formula & space group & expt. & functional & remark & formation enthalpy [eV per atom] \\
\hline
Pt5Cu & Cmmm & - & DFT (PBEsol) & - & -0.1 \\
α-cristobalite GeO2 & P41212 & GeO2 (hexagonal, P3121): formation enthalpy -552.3 kJ/mol (298 K) & SCAN+rVV10 & doubtful: it includes the strain energy of another functional's geometry & -1.8 \\
Ni4Al & Imma & - & PET-OMat-S (machine-learned potential) & - & -0.3 \\
InAlS2Se & Cmc21 & - & revTPSS & doubtful: it includes the strain energy of another functional's geometry & -0.8 \\
MgAlGaSe2Te2 & C2 & - & HSE06 hybrid DFT & - & -0.8 \\
Mn2Ni12AlCd & I4/mmm & - & MACE-MPA-0 (machine-learned potential) & - & -0.1 \\
TiNb2Mn3 & P4/mmm & - & DFT (PBEsol) & - & -0.2 \\
Ni5Cu6 & C2/m & - & MACE-MPA-0 (machine-learned potential) & - & 0.0 \\
Ca12Sn2SiGeO4 & Pmm2 & - & GAM & doubtful: it includes the strain energy of another functional's geometry & -1.2 \\
Zr2Pt2Te2SSe5 & Pm & - & HSE06 hybrid DFT & doubtful: it includes the strain energy of another functional's geometry & -0.9 \\
RbLi2BiCl6 & R-3 & - & r2SCAN meta-GGA & - & -1.8 \\
CuInSbS4 & Imma & - & HSE06 hybrid DFT & - & -0.4 \\
CuInSn & P4/nmm & - & DFT-LDA & doubtful: it includes the strain energy of another functional's geometry & 0.0 \\
ScTi3In3 & P63/m & - & SG4 & doubtful: it includes the strain energy of another functional's geometry & -0.2 \\
Zn2SiO4-V & - & Zn2SiO4 (R-3): formation enthalpy -1636.7 kJ/mol (298 K) & BEEF-vdW & doubtful: it includes the strain energy of another functional's geometry & -2.0 \\
Rh3NiB2 & C2/m & - & PET-OMat-S (machine-learned potential) & - & -0.3 \\